Simulation summary

[PBEsol] Sn2In3AuS8 (R3m), neutral Sn vacancy (4-fold site), 28-atom host supercell: density of states within about 0.4 eV of the Fermi level = 0.264 states/eV per atom
[HISS] In8Al(100) (I4/mmm), film thickness 5.1 Å: density of states within about 0.2 eV of the Fermi level = 0.502 states/eV per atom
[PBEsol] VGa2Al8 (P-1): density of states within about 0.4 eV of the Fermi level = 0.435 states/eV per atom, shear modulus (Hill average) = 43.81 GPa, Young's modulus (Hill average) = 113.0 GPa, Poisson's ratio (Hill average) = 0.290, longitudinal speed of sound in a polycrystal = 6.163 km/s, transverse speed of sound in a polycrystal = 3.354 km/s
[HSE12] Ti15In6Bi2As (Fmmm): density of states within about 0.4 eV of the Fermi level = 0.433 states/eV per atom